Calculated properties

strontium osmium hydride Sr2OsH6 (Fm-3m)
functional: LDA
mean electronic dielectric constant ε∞: 4.548
long-wavelength index of refraction (isotropic average): 2.133
ne − no: 0.000

SrCa3Te2S2 (Cmmm), +0.75% biaxial strain in the (001) plane
functional: AK13
mean electronic dielectric constant ε∞: 4.595
long-wavelength index of refraction (isotropic average): 2.143